crystal & system & functional & remark & isotropic ¹⁷⁷Hf hyperfine coupling a [MHz] & axial ¹⁷⁷Hf hyperfine coupling b (A∥ = a + 2b) [MHz] \\
\hline
monoclinic HfO2 & indium-indium pair (In_Hf–In_Hf), charge -1, spin 1/2, about C1 symmetry, nucleus: Hf with 7 O at 2.01 to 2.26 Å, 3.65 Å from the atom with the most spin & DD-PBE0 on HSE06 geometries & this charge is never the stable one; the isotropic part lacks core polarization & -1.76 & 0.03 \\